1. monoclinic ordered Ge0.5Si0.5O2 (P21/c): HSE06@PBE calculated smallest direct gap 4.558 eV
2. rhombohedral Au2In3Sb (R3m), neutral Sb(Au) center (next to 5 In and 3 Sb), biaxial ε∥ = +2%, (0001) plane in the ordered lattice's basis, cell size 24 atoms, μi at pure-element values: optB88-vdW (remark: doubtful: it includes the strain energy of another functional's geometry) defect formation energy 1.87 eV
3. tetragonal SrZrO3 (P4/mbm): MACE-MPA-0+D3(BJ) (machine-learned potential) shear modulus (Hill average) 89.80 GPa, Young's modulus (Hill average) 224.5 GPa, elastic constant C11 231.0 GPa, elastic constant C12 88.84 GPa, elastic constant C13 95.49 GPa, elastic constant C33 351.7 GPa [lab value: SrZrO3 (perovskite, Pnma): Young's modulus 170 GPa]
4. gamma-TiCu(001) surface, 17.8 Å slab: EAM (force field) surface energy 1.81 J/m²
5. tetragonal HfTaB2(110) surface (P4/mmm), 4.7 Å slab: LDA density of states within about 0.2 eV of the Fermi level 0.555 states/eV per atom
6. O1-NiO2 (P-3m1), sheet, 1 layer: PET-OMat-S+D3(BJ) (machine-learned potential) cleavage energy 0.43 J/m²
7. PtNiAl2 (I4/mmm), (100) surface, 8.3 Å film: r2SCAN surface energy 1.43 J/m²
8. orthorhombic WRuO4(100) surface (Cmmm), 10.1 Å slab: PBE (remark: doubtful: it includes the strain energy of another functional's geometry) surface energy 1.51 J/m²